monoclinic ordered In₀.₂₅Al₀.₇₅As₀.₂₅Sb₀.₇₅ in Cm | HSE | minimum first-shell distance around In 2.760 Å | d_max from In to its first coordination shell 2.807 Å
monoclinic ordered InP₀.₄As₀.₆ in Cm | HSE | minimum first-shell distance around In 2.560 Å | d_max from In to its first coordination shell 2.647 Å